soluble anhydrite (CaSO₄) (space group P6₄22, No. 181), Se incorporated on the S sublattice, 1 in 6 by DFT (PBEsol) → energy of substitution 3.6 eV
OsGa₂ (space group Fddd, No. 70), Cd incorporated on the Ga sublattice, 1 in 24 by r2SCAN meta-GGA → energy of substitution 2.1 eV
TaV₂Co₅ (space group I4/mmm, No. 139), (100)-oriented surface, 9.0 Å film by BEEF-vdW → N(E) within ~0.2 eV of EF 1.311 states/eV per atom
Al2NP (space group Pmc21), (110) surface, 6.0 Å film by HSE06 hybrid DFT → surface formation energy 0.9 J/m²
KTl (space group P6₃/mmc, No. 194), (11-20)-oriented surface, 10.7 Å film by r²SCAN+SOC (remark: doubtful: it includes the strain energy of another functional's geometry) → surface formation energy 0.3 J/m²
L12 PdCu₃, Co incorporated on the Pd sublattice, 1 in 8 by r2SCAN meta-GGA (remark: doubtful) → total spin magnetic moment of the cell 1.956 Bohr magnetons
Y₃Al₂ (space group P4/mbm, No. 127), neutral antisite Al on the Y sublattice (4-fold site), 30-atom cell, Al-rich by DFT (PBEsol) → ΔEf -0.9 eV
ZrMoN (space group P4/nmm, No. 129) by DFT (PBEsol) → N(E) within ~0.2 eV of EF 0.443 states/eV per atom
TiCu₂Al (space group Fm-3m, No. 225), Pd incorporated on the Cu sublattice, 1 in 16 by r2SCAN meta-GGA (remark: doubtful) → energy of substitution -1.1 eV
Ba₄SrAu (space group P2₁/m, No. 11), (010)-oriented surface, 12.5 Å film by MS0 → workfunction 2.2 eV
trirutile-type MgBi₂O₆ by SCAN → computed HOMO-LUMO gap 0.073 eV
BaPdAgZn (space group R3m, No. 160) by MACE-MPA-0 (machine-learned potential) → C44 12.50 GPa, VRH Poisson's ratio 0.310, polycrystalline longitudinal elastic wave velocity vl 3.041 km s⁻¹, speed of sound (shear waves, polycrystal) 1.595 km s⁻¹, elastic Debye temperature θD 180.2 K
LaSn, (001) film, about 13 Å thick, with Eu for the outermost La by HSEsol → computed band-gap energy 0.0 eV
BaZn₂AsSb (space group P4/nmm, No. 129), (100)-oriented surface, 4.8 Å film by DFT-LDA → surface formation energy 0.6 J/m²
ScHfIr₂ (space group I4/mmm, No. 139) by HSE06 hybrid DFT → computed band-gap energy 0.0 eV
Ca₅InGa₂ (space group I4/mcm, No. 140) by PET-MAD-S 1.6 (machine-learned potential) → formation energy from the elements -0.5 eV per atom